formula & system & theory & Hirshfeld charge on the Mo atom [e] & least positive Hirshfeld charge on one carbonyl ligand [e] & most positive Hirshfeld charge on one carbonyl ligand [e] & Hirshfeld charge on the pyridine ligand [e] & Hirshfeld spin population on the Mo atom & lowest Hirshfeld spin population on one carbonyl ligand \\
\hline
gaseous Mo(CO)5(py)⁻ & doublet, anion of: pentacarbonyl(pyridine)molybdenum & ωB97X-D3(BJ) & 0.24 & -0.25 & -0.10 & -0.59 & -0.01 & 0.01 \\